rock salt GaN with Be on 12.5% of the cation sites and Ge on 12.5% of the cation sites (stress-free, one quasi-random Ga36Be6Ge6N48 cell) was studied in PBEsol (remark: not checked against measurements), where its lattice parameter a equals 4.212 angstrom.